{"compound": "Mg2BaP2O8", "space_group": "R-3", "method": "N12", "electron effective mass [m_e]": 0.47}
{"compound": "Ag2PAsO6", "space_group": "P-1", "method": "TASK", "electron effective mass [m_e]": 0.46}
{"compound": "CsClF6", "space_group": "R-3", "method": "TASK", "remark": "doubtful", "electron effective mass [m_e]": 5.02}
{"compound": "Zn4SSe2Te", "space_group": "I-4", "method": "r²SCAN", "electron effective mass [m_e]": 0.14}
{"compound": "Sb2S2Se", "space_group": "R-3m", "method": "rVV10", "remark": "doubtful: the gap is so narrow that the bands may be inverted", "electron effective mass [m_e]": 0.16}
{"compound": "BeZn2CdTe4", "space_group": "P-42m", "method": "LDA (VWN)", "electron effective mass [m_e]": 0.10}
{"compound": "MgBa2O3", "space_group": "Immm", "method": "r2SCAN+D4", "electron effective mass [m_e]": 0.52}
{"compound": "Y3Sc5N8", "space_group": "R-3m", "method": "r²SCAN", "electron effective mass [m_e]": 0.22}
{"compound": "Rb2PdO2", "space_group": "Cmc21", "method": "r²SCAN", "electron effective mass [m_e]": 2.37}
{"compound": "Ga4NSbPAs", "space_group": "I-4", "method": "TASK", "electron effective mass [m_e]": 0.09}
{"compound": "BiGa2Ir4Nb4Sb", "space_group": "I-4", "method": "GGA-PBEsol", "remark": "doubtful", "electron effective mass [m_e]": 0.24}
{"compound": "Pt2Cs4S2TeSe", "space_group": "Cm", "method": "rMGGAC", "remark": "doubtful", "electron effective mass [m_e]": 1.06}
{"compound": "ZnRbP", "space_group": "P-6m2", "method": "GGA-PBEsol", "electron effective mass [m_e]": 0.14}
{"compound": "CaPb2Te3", "space_group": "Immm", "method": "DFT-LDA", "electron effective mass [m_e]": 0.15}
{"compound": "InSc4YN6", "space_group": "Pmmm", "method": "LAK", "electron effective mass [m_e]": 0.36}
{"compound": "Al2Na2SeS3", "space_group": "P1", "method": "r²SCAN", "electron effective mass [m_e]": 0.29}
{"compound": "Ta3NaRb2O9", "space_group": "P-3m1", "method": "r²SCAN", "electron effective mass [m_e]": 0.42}
{"compound": "InCdRbF6", "space_group": "P312", "method": "r2SCAN+D3(BJ)-ATM", "electron effective mass [m_e]": 0.61}
{"compound": "AgLaSe2", "space_group": "P2/m", "method": "DFT-LDA", "electron effective mass [m_e]": 0.28}
{"compound": "Si3CO8", "space_group": "C2", "method": "GGA-PBEsol", "electron effective mass [m_e]": 0.60}
{"compound": "Ba4SeSH4", "space_group": "Cmmm", "method": "optB88-vdW", "electron effective mass [m_e]": 0.47}
{"compound": "PdTeO4", "space_group": "C2/c", "method": "EV93", "electron effective mass [m_e]": 2.44}
{"compound": "InAlCaO4", "space_group": "P2_1/m", "method": "optB86b-vdW", "electron effective mass [m_e]": 0.36}
{"compound": "Al2S2Se", "space_group": "C2/m", "method": "HLE17", "remark": "doubtful", "electron effective mass [m_e]": 0.78}
{"compound": "Be2Ge2P3As", "space_group": "C2", "method": "WC", "electron effective mass [m_e]": 0.35}
{"compound": "BiScSr2O6", "space_group": "R-3", "method": "GGA-PBEsol", "electron effective mass [m_e]": 0.64}
{"compound": "Zn2Cd2SeTe3", "space_group": "Cm", "method": "AM05", "electron effective mass [m_e]": 0.07}
{"compound": "In2Sc3YN6", "space_group": "P3m1", "method": "HISS", "electron effective mass [m_e]": 0.43}
{"compound": "PbLi2S3", "space_group": "Imm2", "method": "DFT-LDA", "electron effective mass [m_e]": 0.33}
{"compound": "Ba4NaCuO6", "space_group": "C2/m", "method": "vdW-DF3-opt2", "remark": "doubtful", "electron effective mass [m_e]": 4.15}
{"compound": "Zn3Mg3S2Se2Te2", "space_group": "C2", "method": "r2SCAN+SOC", "electron effective mass [m_e]": 0.19}
{"compound": "LiIBr2", "space_group": "P6_3/mmc", "method": "HSE", "electron effective mass [m_e]": 0.37}